{"compound": "interstitial H near the interface of amorphous HfO2 on amorphous InGaZn4O7", "system": "1.8 Å into the amorphous HfO2 from interface 1, bonded to 1 O at charge +1, bonded to 1 Ga + 1 Zn at charge -1", "method": "TASK", "remark": "one site in one model; one charge is only metastable; its depth differs with its charge; the same calculation in HSE06 missed its lab check", "+1/-1 CTL referenced to the VBM of amorphous InGaZn4O7 [eV]": 2.43}
{"compound": "polar o-ZrO2 co-doped on the cation sublattice with La (6.25%) and Ta (6.25%)", "system": "no applied stress, one SQS realization with cell contents Zr28La2Ta2O64", "method": "r2SCAN+rVV10", "remark": "not checked against measurements", "theoretical E_gap (counting any defect levels) [eV]": 4.11}